| crystal | space group | system | functional | result |
|---|---|---|---|---|
| Cu3CoN | R3m | - | DFT-PBEsol | N(E) within ~0.2 eV of EF 0.729 states/eV per atom; electron spin polarization in an energy window around EF -16.03 %; largest on-site spin moment 0.449 Bohr magnetons |
| hexagonal MoZrN₂ | P6̄m2 | +0.5% uniaxial strain parallel to [11̄00] | SCAN | N(E) within ~0.2 eV of EF 0.446 states/eV per atom; average Fermi velocity 2.659 10⁵ m/s |